Within transition-state theory on r²SCAN+rVV10, the reaction Hf(NEtMe)4 → HfC12H32N4(H)* (in which the surface's O-H bond parts, with what it took from the surface in brackets; Hf(NEtMe)4 = tetrakis(ethylmethylamido)hafnium) at a full inhibitor layer of acetylacetone (enol) (bound by Hacac + OH* → C5H7O2* + H2O; 3.3 per nm²), less one molecule per cell, on amorphous HfO2 with 6.7 OH/nm² (10 Pa gas pressure, 1.19 nm² cell) (remark: not checked against measurements; a product has no bond to the surface, and might desorb; crowded by its periodic images; one patch of a glass that a learned potential made; the product can fall back, so it assumes a further step that takes 1 s; with estimated vibrations) is found to have a log10 of the net rate per site in s⁻¹ at 150 °C, for this reaction in the absence of competing ones of -20.9, a log10 of the net rate per site in s⁻¹ at 250 °C, for this reaction in the absence of competing ones of -20.4 and a log10 of the net rate per site in s⁻¹ at 350 °C, for this reaction in the absence of competing ones of -20.1.

Within transition-state theory on optB88-vdW//r²SCAN+rVV10, the reaction SiH3(NSi2H6) → SiH2(NSi2H6)* + H* at a full inhibitor layer of aniline (bound by aniline → C6H6N* + ½ H2; 4.5 per nm²) on bare TiN(100) (1.78 nm² cell, gas at 10 Pa) (remark: not checked against measurements; assumes that the H is carried off; its electronic state is in doubt; with estimated vibrations) is found to have a log10 of the net rate per site in s⁻¹ at 150 °C, for this reaction in the absence of competing ones of -20.7, a log10 of the net rate per site in s⁻¹ at 250 °C, for this reaction in the absence of competing ones of -17.7 and a log10 of the net rate per site in s⁻¹ at 350 °C, for this reaction in the absence of competing ones of -15.4.